Formula, Symmetry, Theory, Lightness (L*), CIELAB red-green coordinate a*, CIE 1976 b* coordinate, C*ab
La2ScPd9, "P4/mmm, tetragonal", DFT-r2SCAN, 77, -2, -2, 3